Calculated properties

When the etch step H2O2(g) → H2O (near the surface, with no covalent bond to it) + O (on a further Ge and its neighbour Ge), with the surface's Ge-Ge and Ge-Ge parted (the first reaction of H2O2 near the Ge-Ge back bond of (*Ge)(*Si)(*SiH)GeH) on hydrogen-passivated Si₀.₅Ge₀.₅(100)-2×1 surface with a single H bonded to every dimer atom (near the site: one Ge that starts bonded to Si at 2.38, Ge at 2.44, Ge at 2.44 and Ge at 2.46 Å, 1.22 nm² cell) is calculated with transition-state theory on rev-vdW-DF2//r2SCAN+rVV10 (remark: r2SCAN+rVV10 missed its lab check on barriers; another bond may react more easily; one random arrangement of the alloy), the common logarithm of the rate in s⁻¹ per empty site for crossing the barrier from the gas at 1 Torr and 25 °C is -1.1, the common logarithm of the rate in s⁻¹ per empty site for crossing the barrier from the gas at 1 Torr and 250 °C is 0.7, the common logarithm of the rate in s⁻¹ per empty site for crossing the barrier from the gas at 1 Torr and 600 °C is 1.9, the base-10 logarithm of the first-order rate constant in s⁻¹ for reaction of the adsorbed reactant at 25 °C is 4.1, the base-10 logarithm of the first-order rate constant in s⁻¹ for reaction of the adsorbed reactant at 250 °C is 7.5 and the base-10 logarithm of the first-order rate constant in s⁻¹ for reaction of the adsorbed reactant at 600 °C is 9.3. When thermal ALD of HfSi on Si-terminated HfSi(210) (axes b < c < a) from HfCpCl3, then SiH3Cl (doses: 10 Pa for 2 s then 100 Pa for 10 s, with 5 s purges) is calculated with a mean-field microkinetic model on optB88-vdW//rev-vdW-DF2 (worse than guessing on published processes) (remark: this model missed its lab check; the model has no sink for the precursor's carbon, so any that stays limits growth; no growth of HfSi, with solid SiC favoured; that may be false, as this functional puts deposition too far uphill), the net Hf deposition per ALD cycle at 400 °C is 0.00 atoms/nm² and the net Si deposition per ALD cycle at 400 °C is 0.00 atoms/nm². We ran GGA-PBEsol on Re diffusion along the (11-22)[1-100] symmetric tilt grain boundary in hcp Ru (remark: the same calculation in r2SCAN missed its lab check) and found that its [1-100] diffusion activation energy, migration plus any defect formation is 4.71 eV, its [11-2-3] diffusion activation energy, migration plus any defect formation is 3.77 eV, its activation energy difference relative to bulk diffusion, along the easiest direction is -1.83 eV and its ΔQ + E_seg for the direction of lowest activation energy, with ΔQ = Q_gb − Q_bulk is -1.88 eV. We ran rev-vdW-DF2//r2SCAN+rVV10 on the etch step (*Ge)2(*GeBr)GeBr + Br2(g) → (*Ge)(*GeBr)GeBr2 + *GeBr (Br2 breaking the Ge-Ge back bond) on Ge(100)-(2×1):Br with one Br per dimer atom (simulation cell of 1.28 nm²) (remark: not checked against measurements) and found that its initial-state adsorption energy E_ad (negative for binding) is -0.22 eV and its reaction energy from separated reactants to product is -0.63 eV. When Bi substituting for Si at an undissociated 60° dislocation in Si [Fd-3m] (Burgers vector 1/2⟨110⟩, line along ⟨110⟩, glide plane (111), core structure: glide set, with a 5/7 ring and its core atoms paired along the line, one defect per 15.4 Å of line) is calculated with r²SCAN, the nearest-neighbor distance of Bi at the dislocation core, charge state +1 is 2.66 angstrom, the Löwdin atomic charge of Bi at the dislocation core (defect charge state +1) is 0.26 e, the core-centre distance of the minimum-energy site, charge +1 is 3.7 angstrom and the Voronoi excess volume, before segregation, of its most favourable core site at charge +1 is 13.2 %. When an In atom (bonded to 6 O at 2.10 to 2.37 Å) in amorphous In-Ga-Zn-O (In:Ga:Zn = 1:1:4) (defect-free, melt-quenched sample 6) is calculated with LAK on r2SCAN geometries (remark: such values missed their lab check, which had only other elements; a learned potential made the glass), the ¹¹⁵In NQCC (C_Q) is 164 MHz. When the ligand transfer O* + COCl2 → O-COCl* + Cl*, which hands Cl to a top Ti atom (originally bonded to 5 O) on pristine rutile TiO₂(110) (surface area of 1.15 nm² per cell) is calculated with rev-vdW-DF2//r2SCAN+rVV10 (remark: not checked against measurements; sensitive to the slab's thickness), the binding energy of the reactant on the surface before reaction (negative if bound) is -0.72 eV and the reaction energy from the separated reactants to the product is -2.02 eV. When the wet chemical oxidation of the Si-Si bond in silicon (cluster model Si(SiH₃)F₂-SiH₃) by aqueous HO₂⁻ (stepwise oxidative pathway, 1 M etchant, 2 added explicit waters) is calculated with ωB97M-V/C-PCM//B3LYP-D4 (remark: this method missed its lab check), the Δ‡G at 25 °C (greatest increase from the reactants or any preceding local minimum) is 30.1 kJ/mol and the per-bond log10 TST rate (rate in s⁻¹) for 1 M etchant at T = 25 °C is 7.5. When the recoil ejection of SiCl from the surface of α-cristobalite SiO₂(101) with a single-silanol density of 4.9 nm⁻², plus 0.6 HCl/nm² (center-of-mass impulse on SiCl along the outward normal, with its Si atom 3.51 Å below the highest atom and 3 Si-O bonds to the substrate, cell area 1.63 nm², T = 0 K) is calculated with r2SCAN molecular dynamics (remark: not checked against measurements), the outward E_kin of SiCl after escape (estimate for 43.84 eV recoil) is 20.36 eV and the outward E_kin of SiCl after escape (estimate for 54.58 eV recoil) is 34.22 eV. We ran HSE on a defect pair of a boron atom occupying an aluminum lattice site and a boron atom occupying an aluminum lattice site in 2H-AlN (charge +1, spin 1/2, about C1 symmetry, nucleus: B with 3 N at 1.52 Å, part of the defect, 2.84 Å from the atom with the most spin) (remark: in a test radical the isotropic part was over 25% off the all-electron value) and found that its principal ¹¹B hyperfine coupling constant of smallest magnitude is -0.58 MHz, its intermediate-magnitude principal value of the ¹¹B hyperfine tensor is -0.68 MHz, its largest-magnitude principal value of A(¹¹B) is 1.69 MHz and its part of the ¹¹B hyperfine constant a_iso due to core-electron spin polarization is 0.57 MHz. When a free-standing 0.47 nm diameter [2-1-10] nanowire of Ta2N [P-3m1] (4 atoms per repeat, as Ta2N2) is calculated with PBEsol on rescaled r2SCAN geometries (remark: not checked against measurements), the excess energy over the bulk crystal (0 K, surplus atoms referred to N2) is 1.485 eV/atom and the excess energy per nominal surface area (0 K, surplus atoms referred to N2) is 2.11 J/m². When the gas-phase abstraction Mo(PhEt)2 + CH3 → Mo(cyclo[C(CH2CH2)CHCHCHCHCH])(PhEt) + CH4 (PhEt: ethylbenzene) is calculated with ωB97X-D3(BJ), the ΔS_rxn at 298 K and 1 bar is 5.6 J/(mol K) and the ZPE contribution to the enthalpy of reaction is 0.7 kJ/mol. We ran harmonic transition-state theory on r2SCAN+rVV10//rev-vdW-DF2 on CH₃C(C)CH₃* → CH₃C(C)CH₂* + H* on Al/Ru-terminated RuAl(110) (remark: the same calculation in rev-vdW-DF2 missed its lab check on barriers; the slab's lower magnetic state isn't used) and found that its log10(k_f/s⁻¹) at 200 °C is 7.1, its log10(k_f/s⁻¹) at 300 °C is 8.0, its log10(k_f/s⁻¹) at 400 °C is 8.6 and its lg(k_rev/s⁻¹) at 300 °C, site-normalised, unit coverages is 3.9. We ran binary-encounter-Bethe (BEB) theory on G0W0 levels//ωB97X-D3(BJ) on gaseous SeH(vinyl) (name: hydrido(vinyl)selenium) (remark: not checked against measurements) and found that its Maxwellian-averaged ionization rate coefficient at an electron temperature of 2 eV is 4.7e-16 m³/s, its Maxwellian-averaged ionization rate coefficient at an electron temperature of 3 eV is 3.1e-15 m³/s, its Maxwellian-averaged ionization rate coefficient at an electron temperature of 5 eV is 1.7e-14 m³/s and its Maxwellian-averaged ionization rate coefficient at an electron temperature of 10 eV is 8e-14 m³/s. We ran r²SCAN on a rhodium atom occupying a germanium lattice site in rutile GeO₂ (total spin moment of 2 μB in the +1 charge state and 1 μB in the 0 charge state) (remark: this method missed its lab check) and found that its (+1/0) donor level above the valence band is 0.24 eV and its (+1/0) donor level below the conduction band is 2.26 eV. When O_2Ge≡Si• near the interface of SiO₂ on Ge(001) (1.1 Å into the amorphous SiO2 from interface 2, total charge 0, reaction: Si• + H2 → Si-H + H) is calculated with RPBE (remark: one path at one site in one model; the bonds that change differ from those named; the released atom ends up bonded, not free; an end point may not be fully relaxed; the path dips below its start; the same calculation in HSE06 missed its lab check), the E_a,fwd is 1.75 eV and the reaction energy, ΔE is 0.34 eV. When an unsupported 6-cation-layer ZrO₂ (100) slab cleaved from the cubic Fm-3m phase (with 2 adsorbed H₂O per face in a 26 Å² surface unit cell) is calculated with r2SCAN on r2SCAN+rVV10 geometries (remark: the same calculation in r2SCAN+rVV10 missed its lab check; the film left that phase as it relaxed, and what it became depends on the search; the bare film was held to its symmetry), the adsorption energy per H₂O relative to the bare film (negative if favorable) is -2.328 eV. When a rhodium atom occupying a gallium lattice site in Ga₃AlP₄ [P-43m] (ordered structure, atoms exchanged with the bulk elements) is calculated with HSE (remark: a lower state may be missing; a hybrid suits this metal reservoir poorly; not checked against measurements), the defect formation energy at the valence band maximum (q = +1) is 1.04 eV and the defect formation energy at the valence band maximum (q = 0) is 1.58 eV. When gaseous AlH2(SiMe3) (name: dihydrido(trimethylsilyl)aluminium) is calculated with binary-encounter-Bethe (BEB) theory on G0W0 levels//ωB97X-D3(BJ) (remark: not checked against measurements), the Maxwellian-averaged ionization rate coefficient at an electron temperature of 2 eV is 5.8e-16 m³/s, the Maxwellian-averaged ionization rate coefficient at an electron temperature of 3 eV is 4.5e-15 m³/s, the Maxwellian-averaged ionization rate coefficient at an electron temperature of 5 eV is 2.8e-14 m³/s and the Maxwellian-averaged ionization rate coefficient at an electron temperature of 10 eV is 1.4e-13 m³/s. We ran r2SCAN ΔSCF on a defect pair of an oxygen atom occupying an arsenic lattice site and a zinc atom occupying a gallium lattice site in cubic GaAs (charge 0, atom: As with 1 Zn at 2.38 Å and 3 Ga at 2.43 to 2.45 Å, 2.4 Å from the defect) (remark: such values missed their lab check; one k-point can split like atoms by about 0.3 eV) and found that its As 3d core-electron binding energy shift (ΔCEBE) relative to the pristine lattice is -0.22 eV, its initial-state contribution to the As 3d core-level shift relative to the perfect crystal is -0.25 eV and its core-hole screening component of the arsenic 3d XPS chemical shift vs. the defect-free crystal is 0.03 eV. We ran PBEsol ΔSCF on r2SCAN geometries on an O atom (bonded to 3 Hf at 2.03 to 2.29 Å; 3.3 Å from the defect's centre; 4.4 Å into the amorphous HfO2 from the electrode's outer plane) at interstitial O (1.8 Å into the amorphous HfO2 from the electrode's outer plane) in a stack of HfO₂ (amorphous) contacted on both sides by Ti₃AlC(001) (remark: atoms' shifts narrowly missed their lab check; one small model of the interface; the stack's own moments are left out; the oxide's binding energies are probably too high) and found that its O 1s XPS peak position in binding energy (E_F = 0, calibrated to one measured peak) is 531.65 eV. We ran r2SCAN+rVV10//rev-vdW-DF2 on Al(CH₃)₃(ads) → Al(CH₃)₂(ads) + CH₃(ads) on Cl-covered Mo(110), initial Cl coverage 5.3 atoms nm⁻² (in-plane cell area 1.12 nm²) (remark: the same calculation in rev-vdW-DF2 missed its lab check on clean surfaces' barriers; the layer rearranges into a higher form than its reference, and a lower one may exist) and found that its E_TS − E(gas-phase reactant) is -1.17 eV. When an In atom (bonded to 5 O at 2.08 to 2.19 Å) in a-InGaO (In:Ga = 1:2) (defect-free, melt-quenched sample 3) is calculated with LAK on r2SCAN geometries (remark: such values missed their lab check, which had only other elements; a learned potential made the glass), the ¹¹⁵In NQCC (C_Q) is 204 MHz. We ran r²SCAN on a defect pair of a nitrogen atom occupying an oxygen lattice site and a titanium atom occupying a hafnium lattice site in HfZrO₄ [Pc] (polar orthorhombic phase, alternating Hf/Zr (001) layers, charge state +1, O site coordinated by 2 Hf (2.04–2.14 Å) and 1 Zr (2.17 Å)) and found that its Bader charge of one O atom 1.4 Å from the defect center is -0.88 e, its Bader charge of one O atom 2.1 Å from the defect center is -1.29 e, its Bader charge of one O atom 2.2 Å from the defect center is -1.28 e, its Bader charge of one O atom 2.5 Å from the defect center is -1.30 e, its Bader charge of one Zr atom 2.8 Å from the defect center is 2.64 e and its Bader charge of one O atom 2.8 Å from the defect center is -1.31 e. When a defect pair of an yttrium atom occupying a hafnium lattice site and a copper interstitial defect in monoclinic HfO₂ [P2₁/c] (charge +1, spin 1/2, about C1 symmetry, nucleus: Cu with 4 O at 1.90 to 1.92 Å and 2 Hf at 2.55 Å, part of the defect and with the most spin) is calculated with PBEsol on HSE06 geometries, the ∫(ρ↑ − ρ↓) dV over the atom's Voronoi cell is 0.506 electrons. We ran r²SCAN on a nickel interstitial defect in NbC [Fm-3m] (remark: not checked against measurements) and found that its dissolution energy of Ni, referenced to bulk Ni is 3.72 eV. When a single Al adatom on bare C54-TiSi2(001) (prior to any reaction with the substrate) is calculated with r2SCAN+rVV10 (remark: this method missed its lab check; rests on an intact structure that is metastable against reacting with the surface; the thin slab distorts; the surface is metastable, as it has a lower form), the energy gain on adsorption of an isolated atom, E(slab) + E(free atom) − E(adatom/slab) is 3.36 eV. When a defect pair of a germanium atom occupying an yttrium lattice site and a native oxygen interstitial in cubic Y₂O₃ (charge +2, spin 1/2, on the Y site with 6 O at a mean 2.28 Å, about C1 symmetry, nucleus: Y with 6 O at 2.20 to 2.46 Å, 2.35 Å from the atom with the most spin) is calculated with HSE, the ∫(ρ↑ − ρ↓) dV over the atom's Voronoi cell is -0.005 electrons, the atomic s spin population ρ_s (PAW sphere) is -0.001 electrons, the l = 1 component of the spin population in the atom's PAW sphere is -0.004 electrons, the d-orbital spin population in the atom's PAW sphere is -0.005 electrons and the atomic f spin population ρ_f (PAW sphere) is 0.001 electrons. When a Ga vacancy with added 2 H near the interface of amorphous Al2O3 on amorphous InGaZnO4 (2.2 Å into the amorphous InGaZnO4 from interface 1) is calculated with r²SCAN (remark: one site in one model; shallow levels aren't counted; the passivant doesn't stay bonded at the defect; includes a wider rearrangement of the stack), the equilibrium trap charge state with E_F at E_v of a-InGaZnO₄ is 5 e and the q(E_F = E_CBM), a-InGaZnO₄ is -1 e. When the reaction AlH(CH3)2* → AlH(CH3)* + CH3* on Al/Sc-terminated Al3Sc(111) precovered with 10.3 Sc per nm² (1.16 nm² cell) is calculated with harmonic transition-state theory on RPBE//rev-vdW-DF2 (remark: the program warned about an electronic state; it may split as it lands; further bonds break past the saddle), the log10(k_f/s⁻¹) at 200 °C is 10.0, the log10(k_f/s⁻¹) at 300 °C is 10.6 and the log10(k_f/s⁻¹) at 400 °C is 11.0. We ran PBEsol ΔSCF on HSE06 geometries on an O atom (bonded to 3 Al at 1.73 to 1.87 Å; 2.7 Å from the defect's centre; 5.7 Å into the amorphous Al2O3 from the interface) at an O vacancy (charge 0; 4.2 Å into the amorphous Al2O3 from the interface) in a stack of amorphous ZrO₂/amorphous Al₂O₃ heterostructure (remark: atoms' shifts narrowly missed their lab check; one small model of the interface) and found that its O 1s core-level shift (CLS) referenced to the same atom in the defect-free cell is -0.37 eV, its initial-state contribution to the O 1s core-level shift relative to the same atom without the defect is -0.14 eV and its contribution of final-state screening to the oxygen 1s XPS shift compared with the same atom without the defect is -0.23 eV. We ran HSE06 on r2SCAN geometries on Na substituting for Ga at an a-type threading edge dislocation (TED) in GaN [P6₃mc] (Burgers vector 1/3⟨11-20⟩, line along [0001], glide plane (1-100), core structure: 5/7 ring, one defect per 10.4 Å of line) (remark: not checked against measurements) and found that its lowest-formation-energy charge state in the dislocation core, E_F − E_V = 51% of E_g is 1 e, its lowest-formation-energy charge state in the bulk crystal, E_F − E_V = 51% of E_g is -2 e, its core-site defect level (+1/0) above bulk E_v is 1.73 eV, its core-site defect level (0/-2) above bulk E_v is 1.98 eV, its (+1/0) transition level above the bulk valence band maximum for the defect in bulk material is 0.51 eV and its (0/-1) transition level above the bulk valence band maximum for the defect in bulk material is 0.97 eV.